Computed values

| compound | symmetry | method | result | observed |
|---|---|---|---|---|
| Sc3TeCl7 | P3m1 | r²SCAN+rVV10 shifted to the HSE06 gap | RI (long-wavelength limit) 2.01; high-frequency relative permittivity 4.05; refractive index at a wavelength of 589 nm 2.12; birefringence Δn at long wavelengths 0.062; double refraction for 589 nm light 0.091; νd 10 | - |
| C7H7NO5 | P2_1/c | r²SCAN+rVV10 shifted to the HSE06 gap | RI (long-wavelength limit) 1.66; high-frequency relative permittivity 2.75; refractive index at a wavelength of 589 nm 1.68; birefringence Δn at long wavelengths 0.133; double refraction for 589 nm light 0.136; νd 36 | - |
| La(OH)2F | P2_1/m | r²SCAN shifted to the HSE06 gap | RI (long-wavelength limit) 1.68; high-frequency relative permittivity 2.81; refractive index at a wavelength of 589 nm 1.69; birefringence Δn at long wavelengths 0.010; double refraction for 589 nm light 0.013; νd 61 | - |
| BiCdNpO6 | P-31c | r²SCAN shifted to the HSE06 gap+SOC | RI (long-wavelength limit) 2.46; high-frequency relative permittivity 6.07; refractive index at a wavelength of 589 nm 2.60; birefringence Δn at long wavelengths 0.043; double refraction for 589 nm light 0.061; absorption threshold for vertical transitions at α = 1 μm⁻¹ 1.86 eV | - |
| Y2MgTe4 | C2/m | r²SCAN+rVV10 shifted to the HSE06 gap | RI (long-wavelength limit) 2.83; high-frequency relative permittivity 8.02; refractive index at a wavelength of 589 nm 3.32; birefringence Δn at long wavelengths 0.104; double refraction for 589 nm light 0.239; absorption threshold for vertical transitions at α = 1 μm⁻¹ 2.50 eV | - |
| KAlSe2 | C2/c | r²SCAN+rVV10 shifted to the HSE06 gap | RI (long-wavelength limit) 2.05; high-frequency relative permittivity 4.20; refractive index at a wavelength of 589 nm 2.12; birefringence Δn at long wavelengths 0.097; double refraction for 589 nm light 0.108; νd 20 | - |
| C12H12CoN10O2 | Aea2 | r²SCAN+rVV10 shifted to the HSE06 gap | RI (long-wavelength limit) 1.72; high-frequency relative permittivity 2.96; refractive index at a wavelength of 589 nm 1.75; birefringence Δn at long wavelengths 0.262; double refraction for 589 nm light 0.288; νd 34 | - |
| CsNa2BO3 | Pmmn | r²SCAN shifted to the HSE06 gap | RI (long-wavelength limit) 1.65; high-frequency relative permittivity 2.72; refractive index at a wavelength of 589 nm 1.67; birefringence Δn at long wavelengths 0.020; double refraction for 589 nm light 0.021; νd 53 | - |
| SrCaAuBi | F-43m | r²SCAN shifted to the HSE06 gap+SOC | RI (long-wavelength limit) 6.55; high-frequency relative permittivity 42.8; refractive index at a wavelength of 589 nm 2.62; absorption threshold for vertical transitions at α = 1 μm⁻¹ 0.20 eV; calculated offset of the absorption onset above the band gap 0.09 eV; absorption threshold for vertical transitions at α = 10 μm⁻¹ 0.64 eV | - |
| Li2MnSnS4 | Pc | r²SCAN shifted to the HSE06 gap | RI (long-wavelength limit) 2.15; high-frequency relative permittivity 4.62; refractive index at a wavelength of 589 nm 2.25; birefringence Δn at long wavelengths 0.031; double refraction for 589 nm light 0.042; νd 15 | - |
| Cs2RbTbCl6 | P21/c | r²SCAN+rVV10 shifted to the HSE06 gap | RI (long-wavelength limit) 1.62; high-frequency relative permittivity 2.63; refractive index at a wavelength of 589 nm 1.64; birefringence Δn at long wavelengths 0.005; double refraction for 589 nm light 0.005; νd 46 | - |
| CsAu2PSe4 | I222 | r²SCAN+rVV10 shifted to the HSE06 gap | RI (long-wavelength limit) 2.47; high-frequency relative permittivity 6.09; refractive index at a wavelength of 589 nm 2.70; birefringence Δn at long wavelengths 0.229; double refraction for 589 nm light 0.249; absorption threshold for vertical transitions at α = 1 μm⁻¹ 2.45 eV | - |
| Na3Tl3MgCl8 | R-3m | r²SCAN+rVV10 shifted to the HSE06 gap | RI (long-wavelength limit) 1.81; high-frequency relative permittivity 3.29; refractive index at a wavelength of 589 nm 1.86; birefringence Δn at long wavelengths 0.071; double refraction for 589 nm light 0.077; νd 26 | - |
| Rb2KPaSe4 | P2/m | r²SCAN+rVV10 shifted to the HSE06 gap | RI (long-wavelength limit) 2.17; high-frequency relative permittivity 4.69; refractive index at a wavelength of 589 nm 2.33; birefringence Δn at long wavelengths 0.221; double refraction for 589 nm light 0.294; absorption threshold for vertical transitions at α = 1 μm⁻¹ 2.62 eV | - |
| C10H8AgClN2 | C2/c | r²SCAN+rVV10 shifted to the HSE06 gap | RI (long-wavelength limit) 1.91; high-frequency relative permittivity 3.64; refractive index at a wavelength of 589 nm 1.99; birefringence Δn at long wavelengths 0.399; double refraction for 589 nm light 0.487; absorption threshold for vertical transitions at α = 1 μm⁻¹ 2.70 eV | - |
| ZrW2O8 | Pmn21 | r²SCAN shifted to the HSE06 gap | RI (long-wavelength limit) 1.85; high-frequency relative permittivity 3.42; refractive index at a wavelength of 589 nm 1.89; birefringence Δn at long wavelengths 0.021; double refraction for 589 nm light 0.021; νd 30 | - |
| K2CaPu3O12 | C2/m | r²SCAN shifted to the HSE06 gap | RI (long-wavelength limit) 2.12; high-frequency relative permittivity 4.48; refractive index at a wavelength of 589 nm 2.25; birefringence Δn at long wavelengths 0.114; double refraction for 589 nm light 0.216; absorption threshold for vertical transitions at α = 1 μm⁻¹ 2.64 eV | - |
| YFeO4 | I4_1/amd | r²SCAN+U shifted to the HSE06 gap | RI (long-wavelength limit) 2.46; high-frequency relative permittivity 6.04; refractive index at a wavelength of 589 nm 3.65; birefringence Δn at long wavelengths 0.460; double refraction for 589 nm light 1.074; absorption threshold for vertical transitions at α = 1 μm⁻¹ 2.00 eV | - |
| C8H10Cl2O4Pb2 | P21/c | r²SCAN+rVV10 shifted to the HSE06 gap | RI (long-wavelength limit) 1.87; high-frequency relative permittivity 3.49; refractive index at a wavelength of 589 nm 1.91; birefringence Δn at long wavelengths 0.077; double refraction for 589 nm light 0.083; νd 33 | - |
| CaLa2ZrO6 | R3 | r²SCAN shifted to the HSE06 gap | RI (long-wavelength limit) 1.98; high-frequency relative permittivity 3.93; refractive index at a wavelength of 589 nm 2.02; birefringence Δn at long wavelengths 0.048; double refraction for 589 nm light 0.051; νd 40 | - |
| PbSe | Cmcm | r²SCAN shifted to the HSE06 gap+SOC | RI (long-wavelength limit) 4.20; high-frequency relative permittivity 17.6; refractive index at a wavelength of 589 nm 4.59; birefringence Δn at long wavelengths 0.966; double refraction for 589 nm light 0.625; absorption threshold for vertical transitions at α = 1 μm⁻¹ 0.91 eV | PbSe (Fm-3m): refractive index = 4.59 (298 K, wavelengths above 3 um), electronic permittivity = 25 (optical frequency) |
| AgIO4 | I41/a | r²SCAN shifted to the HSE06 gap | RI (long-wavelength limit) 2.18; high-frequency relative permittivity 4.75; refractive index at a wavelength of 589 nm 2.43; birefringence Δn at long wavelengths 0.043; double refraction for 589 nm light 0.076; absorption threshold for vertical transitions at α = 1 μm⁻¹ 2.13 eV | - |
| LiCd2InS4 | I-42m | r²SCAN shifted to the HSE06 gap | RI (long-wavelength limit) 2.22; high-frequency relative permittivity 4.93; refractive index at a wavelength of 589 nm 2.35; birefringence Δn at long wavelengths 0.005; double refraction for 589 nm light 0.006; absorption threshold for vertical transitions at α = 1 μm⁻¹ 2.73 eV | - |
| LiIn2S3Br | R-3m | r²SCAN shifted to the HSE06 gap | RI (long-wavelength limit) 2.29; high-frequency relative permittivity 5.24; refractive index at a wavelength of 589 nm 2.40; birefringence Δn at long wavelengths 0.033; double refraction for 589 nm light 0.038; absorption threshold for vertical transitions at α = 1 μm⁻¹ 3.48 eV | - |